r²SCAN gives BiNbO<sub>6</sub>Ra<sub>2</sub> (R-3) an E_above_hull of 0.0 meV atom⁻¹, a cohesive energy (E<sub>coh</sub>) of 5.51 eV per atom, a volumetric mass density of 8.65 g/cc and a formation enthalpy with spin-orbit coupling of -2.585 eV per atom. r²SCAN gives Mg4PdAu2 (R-3m) a V/N of 18.6 Å³ per atom. HSE06 predicts that F<sub>7</sub>GeTa (P2<sub>1</sub>/m) has a calculated min. direct gap of 5.91 eV, a calculated band gap with SOC of 5.80 eV and a calculated minimum vertical band gap in the presence of SOC of 5.85 eV. r²SCAN gives CuPt<sub>6</sub>Rh (C2/m) a 4d-projected local density of states at the Fermi level per eV per rhodium atom of 1.66, a 5d-projected local density of states at the Fermi level per eV per platinum atom of 1.32 and a 3d-projected local density of states at the Fermi level per eV per copper atom of 0.33. r²SCAN+rVV10 shifted to the HSE06 gap gives Cl<sub>12</sub>Cs<sub>4</sub>CuP<sub>2</sub> (C2/m) a n(0) of 1.94, a clamped-ion dielectric permittivity ε(∞) of 3.76, an optical constant n at 589 nm of 2.17, a static electronic birefringence of 0.044, a birefringence at a wavelength of 589 nm of 0.391 and a direct absorption edge (α = 1 μm⁻¹) of 2.24 eV. r²SCAN gives AmLa<sub>2</sub> (R-3m) a V/N of 37.0 Å³ per atom. r²SCAN+rVV10 predicts that Cs<sub>2</sub>I<sub>6</sub>LiRh (P-3m1) has an absolute value of the nuclear quadrupole coupling constant of iodine of 934 MHz and a highest ν<sub>NQR</sub>(I) of 279 MHz. r²SCAN+U gives NiO<sub>10</sub>U<sub>3</sub> (P-1) a G-modulus of 50.7 GPa, a Young's modulus E of 132 GPa, a Poisson's coefficient ν of 0.30, a volumetric mass density of 7.69 g/cc, a K of 105 GPa and a universal anisotropy index A^U of 2.4.